{"compound": "amorphous Al2O3 bearing 7.2 OH groups per square nanometer", "system": "Al atom (bonded to 2 C and Cl, and to O of the surface) of intact adsorbed AlMe2Cl, surface coverage 0.90 nm⁻²", "method": "HSE06 ΔSCF on r2SCAN+rVV10 geometries", "remark": "not checked against measurements; one small patch, and a learned potential made the glass; the surface is metastable, as it has a lower form; a bond of the surface opens", "ΔEB(Al 2p3/2) relative to gaseous Me2AlCl (reference Al bound to 2 C and Cl) [eV]": -2.02}
{"compound": "bare RuAl(110)", "system": "surface Al atom (bonded to 6 Ru and 2 Al, and to Cl and Mo of the adsorbate; level with the adsorbate-free surface's top heavy atom) beside reacted MoCl5 (split into Cl4Mo (on Al and Ru) and Cl (on Al and Ru)), coverage 1.00 per nm²", "method": "PBEsol ΔSCF on r2SCAN+rVV10 geometries", "remark": "its lab check passed, but had no case like this; other products may be lower", "XPS chemical shift of Al 2p3/2 from the substrate component [eV]": 0.62}